Calculated properties

monoclinic AsBiCl2Te2 [Cm, no. 8] by DD-PBE0+SOC (remark: doubtful: the k-points may have missed a band edge, or a crossing of bands) → computed band gap 1.0 eV
manganese(III) sulfide [R-3c, rhombohedral], at 4.5 GPa by r2SCAN → computed band gap 0.0 eV